{"compound": "MgScRhPt", "space_group": "F-43m", "method": "PBEsol+DMFT", "largest long-lived d-shell local moment in the paramagnetic state [μB]": 0.053, "maximum short-time (τ = 0) d-shell moment [μB]": 1.094, "quasiparticle mass renormalization": 1.057}
{"compound": "Ru5NiSi6", "space_group": "C2/m", "system": "uniaxially strained by -2% along [010]", "method": "PBEsol+DMFT", "largest long-lived d-shell local moment in the paramagnetic state [μB]": 0.138, "maximum short-time (τ = 0) d-shell moment [μB]": 1.401, "quasiparticle mass renormalization": 1.159}
{"compound": "YMnCuSb2", "space_group": "I-4m2", "method": "PBEsol+DMFT", "remark": "not the ground state", "largest long-lived d-shell local moment in the paramagnetic state [μB]": 3.269, "maximum short-time (τ = 0) d-shell moment [μB]": 3.453}
{"compound": "RuZn4Cd2", "space_group": "I4/mmm", "method": "PBEsol+DMFT", "largest long-lived d-shell local moment in the paramagnetic state [μB]": 0.103, "maximum short-time (τ = 0) d-shell moment [μB]": 1.330, "quasiparticle mass renormalization": 1.083}
{"compound": "Cr5Ir", "space_group": "P4/mmm", "method": "PBEsol+DMFT", "largest long-lived d-shell local moment in the paramagnetic state [μB]": 0.415, "maximum short-time (τ = 0) d-shell moment [μB]": 2.026, "quasiparticle mass renormalization": 1.314}
{"compound": "Co5CuAl4", "space_group": "P4/mmm", "system": "at 2.5 GPa", "method": "PBEsol+DMFT", "largest long-lived d-shell local moment in the paramagnetic state [μB]": 0.358, "maximum short-time (τ = 0) d-shell moment [μB]": 1.417, "quasiparticle mass renormalization": 1.581}
{"compound": "Mn3Fe4Co", "space_group": "P2/m", "method": "PBEsol+DMFT", "largest long-lived d-shell local moment in the paramagnetic state [μB]": 1.724, "maximum short-time (τ = 0) d-shell moment [μB]": 2.567}
{"compound": "IrCuS4", "space_group": "Cmmm", "method": "PBEsol+DMFT", "remark": "doubtful: the run may have ended in a false, metastable or unconverged electronic or spin state", "largest long-lived d-shell local moment in the paramagnetic state [μB]": 0.010, "maximum short-time (τ = 0) d-shell moment [μB]": 0.361, "quasiparticle mass renormalization": 1.000}
{"compound": "SrCrO2", "space_group": "P4/mmm", "method": "PBEsol+DMFT", "remark": "not the ground state", "largest long-lived d-shell local moment in the paramagnetic state [μB]": 3.771, "maximum short-time (τ = 0) d-shell moment [μB]": 3.853}
{"compound": "TiIr", "space_group": "P4/mmm", "method": "PBEsol+DMFT", "largest long-lived d-shell local moment in the paramagnetic state [μB]": 0.149, "maximum short-time (τ = 0) d-shell moment [μB]": 1.572, "quasiparticle mass renormalization": 1.127}
{"compound": "ReMoP2", "space_group": "P63/mmc", "method": "PBEsol+DMFT", "largest long-lived d-shell local moment in the paramagnetic state [μB]": 0.000, "maximum short-time (τ = 0) d-shell moment [μB]": 1.712, "quasiparticle mass renormalization": 1.031}
{"compound": "MnS2", "space_group": "P-3m1", "system": "+1.2% (0001) biaxial strain", "method": "PBEsol+DMFT", "largest long-lived d-shell local moment in the paramagnetic state [μB]": 2.865, "maximum short-time (τ = 0) d-shell moment [μB]": 3.149}
{"compound": "NbW2Al", "space_group": "P4/mmm", "system": "P4/mmm-type order, 33% pairs of dissimilar atoms", "method": "PBEsol+DMFT", "largest long-lived d-shell local moment in the paramagnetic state [μB]": 0.026, "maximum short-time (τ = 0) d-shell moment [μB]": 1.686, "quasiparticle mass renormalization": 1.023}
{"compound": "Nb2MoS2Se4", "space_group": "P3m1", "system": "uniaxially strained by +2.4% along [11-20]", "method": "PBEsol+DMFT", "largest long-lived d-shell local moment in the paramagnetic state [μB]": 0.263, "maximum short-time (τ = 0) d-shell moment [μB]": 1.759, "quasiparticle mass renormalization": 1.167}
{"compound": "Sc7Fe2Te2", "space_group": "Imm2", "method": "PBEsol+DMFT", "largest long-lived d-shell local moment in the paramagnetic state [μB]": 0.281, "maximum short-time (τ = 0) d-shell moment [μB]": 1.788, "quasiparticle mass renormalization": 1.108}
{"compound": "1T-Nb2CS2", "system": "+1.5% shear deformation between [1-100] and [0001]", "method": "PBEsol+DMFT", "largest long-lived d-shell local moment in the paramagnetic state [μB]": 0.058, "maximum short-time (τ = 0) d-shell moment [μB]": 1.661, "quasiparticle mass renormalization": 1.046}
{"compound": "W2VSe6", "space_group": "C2/m", "method": "PBEsol+DMFT", "largest long-lived d-shell local moment in the paramagnetic state [μB]": 0.900, "maximum short-time (τ = 0) d-shell moment [μB]": 1.940, "quasiparticle mass renormalization": 1.637}
{"compound": "Mn5PtNi2", "space_group": "I4/mmm", "method": "PBEsol+DMFT", "largest long-lived d-shell local moment in the paramagnetic state [μB]": 2.603, "maximum short-time (τ = 0) d-shell moment [μB]": 3.061}
{"compound": "Y2CoPt", "space_group": "P4/mmm", "system": "keeping the Y2CoNi lattice", "method": "PBEsol+DMFT", "largest long-lived d-shell local moment in the paramagnetic state [μB]": 0.612, "maximum short-time (τ = 0) d-shell moment [μB]": 1.535, "quasiparticle mass renormalization": 1.977}
{"compound": "TiCoNi2", "space_group": "P4/mmm", "method": "PBEsol+DMFT", "largest long-lived d-shell local moment in the paramagnetic state [μB]": 0.306, "maximum short-time (τ = 0) d-shell moment [μB]": 1.614, "quasiparticle mass renormalization": 1.556}
{"compound": "ZnPt4Ni2Pd2", "space_group": "Imm2", "method": "PBEsol+DMFT", "largest long-lived d-shell local moment in the paramagnetic state [μB]": 0.424, "maximum short-time (τ = 0) d-shell moment [μB]": 1.049, "quasiparticle mass renormalization": 1.562}
{"compound": "Ti4CoNi3", "space_group": "Fmm2", "system": "on the lattice of Mn4CoNi3", "method": "PBEsol+DMFT", "largest long-lived d-shell local moment in the paramagnetic state [μB]": 0.128, "maximum short-time (τ = 0) d-shell moment [μB]": 1.648, "quasiparticle mass renormalization": 1.196}
{"compound": "TiAlCu3", "space_group": "R3m", "system": "R3m-type order, 57% pairs of dissimilar atoms", "method": "PBEsol+DMFT", "largest long-lived d-shell local moment in the paramagnetic state [μB]": 0.375, "maximum short-time (τ = 0) d-shell moment [μB]": 1.707, "quasiparticle mass renormalization": 1.273}
{"compound": "Co3Pd5", "space_group": "P4/mmm", "system": "-1.5% (001) biaxial strain", "method": "PBEsol+DMFT", "largest long-lived d-shell local moment in the paramagnetic state [μB]": 1.832, "maximum short-time (τ = 0) d-shell moment [μB]": 1.974}
{"compound": "Ru2SiGe", "space_group": "P21", "method": "PBEsol+DMFT", "largest long-lived d-shell local moment in the paramagnetic state [μB]": 0.048, "maximum short-time (τ = 0) d-shell moment [μB]": 1.447}
{"compound": "VAg5", "space_group": "P2/m", "system": "at 1.5 GPa", "method": "PBEsol+DMFT", "largest long-lived d-shell local moment in the paramagnetic state [μB]": 3.499, "maximum short-time (τ = 0) d-shell moment [μB]": 3.632}
{"compound": "Zr2V2SiGe", "space_group": "I4mm", "method": "PBEsol+DMFT", "largest long-lived d-shell local moment in the paramagnetic state [μB]": 0.231, "maximum short-time (τ = 0) d-shell moment [μB]": 1.872, "quasiparticle mass renormalization": 1.211}
{"compound": "Nb2PtLi3", "space_group": "Pmm2", "method": "PBEsol+DMFT", "largest long-lived d-shell local moment in the paramagnetic state [μB]": 0.300, "maximum short-time (τ = 0) d-shell moment [μB]": 1.874, "quasiparticle mass renormalization": 1.178}
{"compound": "Ni3Te4", "space_group": "R-3m", "method": "PBEsol+DMFT", "largest long-lived d-shell local moment in the paramagnetic state [μB]": 0.129, "maximum short-time (τ = 0) d-shell moment [μB]": 1.000, "quasiparticle mass renormalization": 1.277}
{"compound": "FeCoSn4", "space_group": "I422", "method": "PBEsol+DMFT", "largest long-lived d-shell local moment in the paramagnetic state [μB]": 0.818, "maximum short-time (τ = 0) d-shell moment [μB]": 1.882, "quasiparticle mass renormalization": 1.728}
{"compound": "MnFe8Pt", "space_group": "Cmmm", "method": "PBEsol+DMFT", "largest long-lived d-shell local moment in the paramagnetic state [μB]": 3.283, "maximum short-time (τ = 0) d-shell moment [μB]": 3.500}
{"compound": "NaLiBa2Nb4O12", "space_group": "I4/mmm", "system": "at 6 GPa", "method": "PBEsol+DMFT", "largest long-lived d-shell local moment in the paramagnetic state [μB]": 0.092, "maximum short-time (τ = 0) d-shell moment [μB]": 1.419, "quasiparticle mass renormalization": 1.143}